PET-MAD-S 1.6 (machine-learned potential) run on PbY3C (Pm-3m) finished: bulk modulus = 81 GPa
MACE-MPA-0 (machine-learned potential) run on FeLaSrBaO6 (F-43m) (remark: not the ground state) finished: bulk modulus = 110 GPa
EAM (force field) run on Pd4Au5 (I4/mmm) finished: bulk modulus = 175 GPa
MACE-MPA-0 (machine-learned potential) run on CuNiSr2 (R3m) finished: bulk modulus = 26 GPa
PET-MAD-S 1.6 (machine-learned potential) run on W2VGeSi5 (Fmm2) finished: bulk modulus = 186 GPa
PBEsol run on Zn3PdY3Si2 (P-62m) finished: bulk modulus = 96 GPa
PBEsol run on GaCd2LiTe4 (I-42m) finished: bulk modulus = 35 GPa
PBEsol run on Sc2Te3 (R-3) finished: bulk modulus = 38 GPa